Computed values

Compound & Symmetry & System & Theory & Work function [eV] & measured \\
\hline
YCo & I41/amd & (101) surface & r2SCAN & 2.81 & - \\
(103) Hf2TiN surface & Immm & - & r2SCAN & 3.74 & - \\
Co3Ni4B3 & P63mc & (10-10) surface & r2SCAN & 4.70 & - \\
(100) Cu3Co2Se4 surface & P-42m & - & r2SCAN & 5.64 & - \\
(11-20) W4Tc surface & R-3m & - & r2SCAN & 4.85 & - \\
(010) Sc2TiMn3Si3 surface & Amm2 & - & r2SCAN & 3.05 & - \\
Zr3N & P6322 & (11-22) surface & r2SCAN & 3.13 & - \\
(11-20) Mn3CrTe6 surface & P-31c & - & r2SCAN & 5.07 & - \\
(10-11) WRe2C2 surface & P6_3/mmc & - & r2SCAN & 5.04 & - \\
(210) RbAgF3 surface & Pm-3m & - & r2SCAN & 5.34 & - \\
(11-22) MgZr8Pb3C6 surface & P6_3/mcm & - & r2SCAN & 3.32 & - \\
(210) Ni3SiH surface & Pm-3m & no spin & r2SCAN & 4.72 & - \\
Mo3B & Cmcm & (021) surface & r2SCAN & 4.57 & - \\
(100) Fe2Ge surface & Pbcm & - & r2SCAN & 4.51 & - \\
TiCo2Be & Fm-3m & (110) surface, no spin & r2SCAN & 4.52 & - \\
(114) Er3Ni4Ge4 surface & Immm & no spin & r2SCAN & 3.92 & - \\
(312) Co4Ni surface & I4/m & - & r2SCAN & 4.44 & - \\
Ir3Te & P4/nmm & (001) surface & r2SCAN & 3.93 & - \\
(0001) Nb2B3S surface & P-3m1 & - & r2SCAN & 5.46 & - \\
(112) Na2MgIn7 surface & P-4m2 & - & r2SCAN & 3.82 & - \\
RuO2 & Pbcn & (221) surface & r2SCAN & 5.47 & RuO2 (tetragonal, P42/mnm): work function 5.2 eV \\
(112) Mn2Be surface & I4/mcm & - & r2SCAN & 4.28 & - \\
(110) zinc blende vanadium mononitride surface & - & - & r2SCAN & 4.29 & VN (Fm-3m): work function 2.75 eV (thermionic emission) \\
(101) PdHg2Sn surface & Cmce & - & r²SCAN+rVV10 & 4.31 & - \\